DFT results

DFT (r2SCAN) predicts that tetragonal Mg₂PdSn (P4/mmm) has a states at the Fermi level per eV per atom of its element (Pd 4d) of 0.14, a states at the Fermi level per eV per atom of its element (Sn 5s) of 0.081 and a states at the Fermi level per eV per atom of its element (Sn 5p) of 0.35.